Computed values

[hybrid DFT (HSE06)] Nb2Ru5 (R-3m): volume = 14.5 Å³/atom
[DFT (r2SCAN)] KRbCd2Ir2Cl12 (C2), +2% uniaxial strain along [100]: volume = 29.3 Å³/atom
[DFT-PBEsol] LiP3O8 (C2/m): calculated smallest direct gap = 4.614 eV
[DFT (r2SCAN)] NiAg2Mn2O6 (R3), at 2 GPa: volume = 11.2 Å³/atom
[PBEsol+DMFT] Cr5Ir (P4/mmm), at 4 GPa: largest lasting moment of a d shell in the paramagnet = 0.394 μB, largest instantaneous moment of a d shell = 2.010 μB, mass enhancement of the quasiparticles = 1.298
[HSE12s+SOC] Lu2ZnNi2 (Immm): density of states within about 0.2 eV of the Fermi level = 0.486 states/eV per atom
[PET-OMAD-S (machine-learned potential)] Sc4PdCu2Ga (R-3m), -0.5% biaxial strain in the (11-20) plane: energy relative to the unstrained cell = 0.492 meV/atom, mean in-plane stress, positive in tension = -0.904 GPa
[DFT (r2SCAN)] BaSrAgBi (F-43m), -1% biaxial strain in the (111) plane: lattice constant a = 8.202 Å, density = 6.524 g/cm³, mean distance to the nearest neighbour = 3.533 Å, shortest distance from Sr to its first shell of neighbours = 3.527 Å, longest distance from Sr to its first shell of neighbours = 3.625 Å, strain normal to the (111) plane = 0.868 %
[GFN1-xTB (tight binding)] TaPt7 (Fm-3m): longitudinal speed of sound in a polycrystal = 3.562 km/s, transverse speed of sound in a polycrystal = 1.258 km/s, elastic Debye temperature = 166.6 K
[LDA+U] YScCu2O4 (P-3m1): mean electron effective mass = 1.16 m_e
[DFT-PBEsol] Ti2CoGe2 (C2/m), at 15 GPa: volume = 13.3 Å³/atom
[MACE-MPA-0 (machine-learned potential)] Zr5Zn (P4/mmm) (remark: without LO-TO splitting): highest zone-center phonon frequency = 156 cm-1